Calculated properties

Ti2ZnN MAX phase, compare: structure | DFT-PBEsol | V_0 (PBEsol) 12.75 A^3/atom | PBEsol formation energy -1.137 eV per atom